Crystal; Symmetry; Functional; Result
strontium hafnium oxide (SrHfO₃); R3̄, #148; r²SCAN; "mean Bader charge (Sr) 1.62 e; mean Bader charge (Hf) 2.66 e; mean Bader charge (O) -1.43 e"
Ca-Cu-Al compound Ca₃Cu₉Al₂; Immm, #71; r²SCAN; "mean Bader charge (Ca) 1.38 e; mean Bader charge (Cu) -0.75 e; mean Bader charge (Al) 1.28 e"
Sc2MnCuC; P4/mmm; r²SCAN; "mean Bader charge (Sc) 1.60 e; mean Bader charge (Mn) 0.32 e; mean Bader charge (Cu) -1.46 e; mean Bader charge (C) -2.06 e"
FePd6Bi; P4/mmm; r²SCAN; "mean Bader charge (Fe) 0.87 e; mean Bader charge (Pd) -0.26 e; mean Bader charge (Bi) 0.67 e"
C₃H₃F₃N₄; P2₁/c, #14; r²SCAN+rVV10; "mean Bader charge (C) 1.56 e; mean Bader charge (H) 0.49 e; mean Bader charge (N) -1.04 e; mean Bader charge (F) -0.67 e"
Hf-Au-Zn compound HfAu₆Zn; C2/m, #12; r²SCAN; "mean Bader charge (Hf) 1.95 e; mean Bader charge (Au) -0.43 e; mean Bader charge (Zn) 0.66 e"
Bi₂La₄Si; I4̄2d, #122; r²SCAN+rVV10; "mean Bader charge (La) 1.30 e; mean Bader charge (Si) -1.97 e; mean Bader charge (Bi) -1.62 e"
AlCu₂GaS₂Se₂; C2, #5; r²SCAN; "mean Bader charge (Cu) 0.48 e; mean Bader charge (Ga) 1.18 e; mean Bader charge (Al) 2.27 e; mean Bader charge (Se) -1.03 e; mean Bader charge (S) -1.17 e"
La2NiIr3Ga4; P-4m2; r²SCAN; "mean Bader charge (La) 1.64 e; mean Bader charge (Ni) -0.29 e; mean Bader charge (Ir) -1.43 e; mean Bader charge (Ga) 0.33 e"
hafnium zirconium niobium nitride (Hf₃Zr₂NbN₆); C2/m, #12; r²SCAN; "mean Bader charge (Hf) 2.15 e; mean Bader charge (Zr) 1.95 e; mean Bader charge (Nb) 1.44 e; mean Bader charge (N) -1.97 e"
α-IrSn₄; -; r²SCAN; "mean Bader charge (Ir) -1.26 e; mean Bader charge (Sn) 0.31 e"
Ti-Cu-Sn compound Ti₆CuSn₂; P6̄2m, #189; r²SCAN; "mean Bader charge (Ti) 0.96 e; mean Bader charge (Cu) -2.19 e; mean Bader charge (Sn) -1.78 e"
lanthanum silver nitride (La₆Ag₃N); P2₁/c, #14; r²SCAN; "mean Bader charge (La) 1.07 e; mean Bader charge (Ag) -1.51 e; mean Bader charge (N) -1.86 e"
potassium uranium telluride (K₃UTe₄); P2/c, #13; r²SCAN+rVV10; "mean Bader charge (K) 0.79 e; mean Bader charge (U) 1.78 e; mean Bader charge (Te) -1.04 e"
Sr-Ca-Ag compound SrCa₃Ag; Cm, #8; r²SCAN; "mean Bader charge (Sr) 1.02 e; mean Bader charge (Ca) 0.61 e; mean Bader charge (Ag) -2.82 e"
Fe-Sn compound Fe₃Sn; Pmmn, #59; r²SCAN; "mean Bader charge (Fe) 0.04 e; mean Bader charge (Sn) -0.13 e"